We ran r2SCAN on GaZr4N4 in Cmcm and found that its energy of formation is -1.66 eV per atom.
We ran r2SCAN+rVV10 on Sc3TiRh4SbTe3 in P-43m and found that its energy of formation is -1.12 eV per atom.
When RbSc2Hf5N8 in P63/mmc is calculated with r2SCAN, the energy of formation is -1.86 eV per atom.
When RbZn2VMoO8 in P21/c is calculated with r2SCAN, the energy of formation is -2.14 eV per atom.
When RbSbO3 in P6322 is calculated with r2SCAN+rVV10, the energy of formation is -1.80 eV per atom.
We ran r2SCAN+U on Li3NiFeSc3O8 in R-3m and found that its energy of formation is -2.78 eV per atom.
We ran HSE06 on Ag2GaBSe4 in I-4 and found that its energy of formation is -0.37 eV per atom.
When Sr5Cr2O7 in Immm is calculated with r2SCAN, the energy of formation is -2.73 eV per atom.
We ran r2SCAN on Hf4Ge2SbTe in Amm2 and found that its energy of formation is -0.65 eV per atom.
When Zr5Hg2Pb2C2N2 in P-3m1 is calculated with r2SCAN, the energy of formation is -1.00 eV per atom.
When Mg11Ni24VO36 in Cmmm is calculated with r2SCANh, the energy of formation is -1.98 eV per atom.
We ran r2SCAN on half-Heusler ScPtSb in F-43m and found that its energy of formation is -1.31 eV per atom.
When ordered Na0.5Li0.5Ga2 in Immm is calculated with r2SCAN+rVV10, the energy of formation is -0.20 eV per atom.
When Sc5As3Se2 in P-3m1 is calculated with r2SCAN, the energy of formation is -1.71 eV per atom.
We ran r2SCAN on GaAsSe in P3m1 and found that its energy of formation is -0.45 eV per atom.
When Hf2Zr7InC8Sb in P3m1 is calculated with r2SCAN, the energy of formation is -0.94 eV per atom.
We ran HSE06+D3 on Al4GeSiTe2 in I-42m and found that its energy of formation is -0.16 eV per atom.
When Sr6Mg2Sb2Te5 in R-3m is calculated with r2SCAN+rVV10, the energy of formation is -1.64 eV per atom.
We ran r2SCAN on Mo4CrGe3 in I4/mcm and found that its energy of formation is -0.11 eV per atom.
When Ca3LaAs3 in R3c is calculated with r2SCAN+rVV10, the energy of formation is -1.52 eV per atom.
We ran r2SCAN on LuY4Co4Al3 in Pm and found that its energy of formation is -0.27 eV per atom.
When Na2AgAs in Cmcm is calculated with r2SCAN+rVV10, the energy of formation is -0.46 eV per atom.
We ran HSEsol on Al3TeSeS in P1 and found that its energy of formation is -0.75 eV per atom.
When Ni4Al3Si in P21 is calculated with r2SCAN, the energy of formation is -0.62 eV per atom.
When Nb5As6 in P63/mmc is calculated with r2SCAN, the energy of formation is -0.60 eV per atom.
We ran r2SCAN on Si3P4 in I-42m and found that its energy of formation is -0.15 eV per atom.
We ran HSE06+D3 on Cs2MgGeTe2Se2 in C2 and found that its energy of formation is -0.98 eV per atom.
We ran r2SCAN+rVV10 on GdCuHg6Zn8Se8S8 in Cm and found that its energy of formation is -0.66 eV per atom.
We ran r2SCAN+rVV10 on ordered Li2CaSn0.2Si0.8S4 in I222 and found that its energy of formation is -1.50 eV per atom.
When ordered Mg1.5Cd0.5ZnAs2 in P42mc is calculated with r2SCAN, the energy of formation is -0.48 eV per atom.
When In2Ga3AlAs6 in Pc is calculated with r2SCAN+rVV10, the energy of formation is -0.43 eV per atom.
When Cs2Pt3In5 in R-3m is calculated with r2SCAN+rVV10, the energy of formation is -0.46 eV per atom.